When As2Co2Zr (space group I4/mmm, tetragonal) (on the lattice of ZrCo2P2) is calculated with MACE-MPA-0 (machine-learned potential), the lowest optical phonon frequency at Γ (imaginary shown as negative) is 132.4 cm⁻¹.

We ran r²SCAN on Ta2Ti3W (space group Amm2, orthorhombic) and found that its electron-phonon resistivity at 300 K is 53.3 μΩ cm.